Simulation summary

With PET-MAD-S 1.6 (machine-learned potential), we obtain for Ga₃AlN₃Sb (space group Pmm2, #25) (remark: doubtful: it relaxed to a cell whose proportions differ from the given one's by over 8%) a lowest Γ-point phonon frequency excluding acoustic modes (imaginary reported as negative) of 46.66 cm⁻¹.
Calculations on ordered Ge₁.₅Si₁.₅N₄ (space group R3, #146) (+0.8% biaxial strain in the (0001) plane) with PET-MAD-S 1.6 (machine-learned potential) yield a ΔE vs. the undeformed cell of 2.396 meV atom⁻¹ and a direction-averaged in-plane stress σip (positive for tension) of 4.469 GPa.
Calculations on Li₄AgCl₅ (space group R3̄m, #166) with PET-OMAD-S (machine-learned potential) yield an elastic stiffness c44 of 15.87 GPa, a VRH Poisson's ratio of 0.290, a polycrystalline longitudinal elastic wave velocity vl of 4.423 km/s, a speed of sound (shear waves, polycrystal) of 2.404 km/s and a ΘD (elastic) of 310.0 K.
Calculations on Ag₂Li₄BiSb (space group P4/nmm, #129) (+0.5% uniaxial strain along [100]) with PET-OMat-S (machine-learned potential) yield a ΔE vs. the undeformed cell of 0.070 meV atom⁻¹ and an axial stress under uniaxial loading (tensile positive) of 0.238 GPa.
Calculations on a free-standing 2D crystal of ordered FeS₀.₅Te₀.₅ (+4.8% uniaxial strain in its plane, at right angles to a shortest lattice vector, other dimensions held) with DFT (PBEsol) (remark: doubtful) yield a work function φ of 4.38 eV.
With HSE06@PBE, we obtain for Pb₂HfSnO₆ (space group Pmm2, #25) (+0.8% uniaxial strain along [100]) a calculated E_gap of 3.51 eV.
With PET-OMat-S (machine-learned potential), we obtain for ordered Zr₀.₂Ti₀.₈N (space group R3̄m, #166) a bulk modulus B0 of 263 GPa.
With DFT-LDA, we obtain for ordered W₀.₅Mo₀.₅Si₂ (space group P2, #3) (-1.5% biaxial strain in the (001) plane) (remark: doubtful: it includes the strain energy of another functional's geometry) a ΔE vs. the undeformed cell of 3.403 meV atom⁻¹.
With DFT (PBEsol), we obtain for Sr₂WMoO₆ (space group Fm3̄m, #225) a magnetic moment per atom of 0.05 μB/atom.
Calculations on Nb2VN3 (space group Immm) with DFT (PBEsol) yield a length of lattice vector a of 3.031 angstrom, a lattice parameter b of 4.307 angstrom, a c-axis length of 9.096 angstrom, a ρ_calc of 7.796 g/cm^3 and an average nearest-neighbour interatomic distance of 2.116 angstrom.
With DFT (PBEsol), we obtain for Ca₃Cu₂FeO₆ (space group P4/mmm, #123) a magnetic moment per atom of 0.27 μB/atom.
With DFT (PBEsol), we obtain for LaHo₃N₄ (space group Pm3̄m, #221) (on the lattice of YHo3N4) an average nearest-neighbour interatomic distance of 2.409 angstrom and an average of the 6 shortest interatomic distances from the La site of 2.409 angstrom.
With HSE06 hybrid DFT, we obtain for a free-standing 2D crystal of manganese phosphorus trisulfide (remark: not the ground state) a calculated E_gap of 1.97 eV.
Calculations on CuC₅N₃H₄S (space group P2₁, #4) with PBE+D3(BJ) yield an electron effective mass of 6.08 m_0.
Calculations on ordered Ge₀.₅Si₀.₅O₂ (space group C222₁, #20) (+2% uniaxial strain along [001]) with DFT (PBEsol) yield a calculated E_gap of 4.14 eV.
With DFT (PBEsol), we obtain for Ru2PtNi (space group P4/mmm) a ΘD (elastic) of 439.6 K.
With MEAM (force field), we obtain for MnCoNi₂ (space group Pmm2, #25) (remark: without LO-TO splitting) an ω_max(Γ) of 304 cm⁻¹.
Calculations on MoNbN2 (space group P3m1) (at 10 GPa) with BLYP yield a calculated E_gap of 0.00 eV.
With DFT (PBE), we obtain for Ni₂Au₂CdGe (space group P6̄m2, #187) a ΔHf of 0.02 eV atom⁻¹.
With DFT (PBE), we obtain for TiZr₂O₆ (space group Immm, #71) (at 3 GPa) a calculated direct gap Eg,dir of 1.823 eV.
Calculations on Sn₂S₂SeTe (space group P3m1, #156) (+1% biaxial strain in the (0001) plane) with DFT-LDA yield a volume of 25.0 A^3/atom.
Calculations on GaBAsSb (space group P3m1, #156) with DFT (PBE) (remark: without LO-TO splitting) yield an ω_max(Γ) of 688 cm⁻¹.
Calculations on a free-standing 2D crystal of ordered NbS₁.₅Se₀.₅ (+1.2% biaxial strain in its plane) with DFT (PBEsol) yield an average nearest-neighbour interatomic distance of 2.484 angstrom, a vertical height h between the lowest and highest atoms of 3.251 angstrom, a min. Se–1NN distance of 2.607 angstrom and a maximum distance from Se to its first-shell neighbors of 2.616 angstrom.
Calculations on triclinic nickel metavanadate (-1% uniaxial strain along [001]) with DFT (PBEsol) yield a maximum distance from V to its first-shell neighbors of 1.983 angstrom and an avg. transverse strain εT of 0.263 %.
With EAM (force field), we obtain for TiMo (space group Cmmm, #65) (+3% uniaxial strain along [001]) (remark: doubtful: it relaxed to a cell whose proportions differ from the given one's by over 8%) a lowest Γ-point phonon frequency excluding acoustic modes (imaginary reported as negative) of 98.25 cm⁻¹.
Calculations on β-silicon nitride (space group P6₃/m, #176) (-1.2% biaxial strain in the (0001) plane) with DFT (PBEsol) yield a ΔE vs. the undeformed cell of 5.195 meV atom⁻¹ and a direction-averaged in-plane stress σip (positive for tension) of -6.723 GPa.
With r2SCAN meta-GGA, we obtain for In3GaTe4 (space group I422) (at 0.5 GPa) a volume change of -2.058 %.
Calculations on Ti7CN6 (space group R-3m) with WC yield a density of states within about 0.4 eV of the Fermi energy of 0.386 states/eV per atom.
In the lab, ScN (Fm-3m) shows a formation enthalpy of -75 kcal/mol (298 K). Calculations on cubic scandium nitride with RPBE+SOC yield a ΔHf of -1.72 eV atom⁻¹.
Calculations on In₅Al₂Sb₇ (space group R3m, #160) with DFT (PBEsol) yield a ρ_calc of 5.306 g/cm^3, an average nearest-neighbour interatomic distance of 2.759 angstrom, a length of lattice vector a of 4.540 angstrom, a c-axis length of 77.85 angstrom and an average of the 4 shortest interatomic distances from the Al site of 2.724 angstrom.
With LAK, we obtain for ScInGaN₃ (space group P3m1, #156) a volume of 11.4 A^3/atom.
Calculations on Al₂Cu (space group I4/mmm, #139) (at 12 GPa) with DFT (PBEsol) yield a density of states within about 0.2 eV of the Fermi energy of 0.360 states/eV per atom.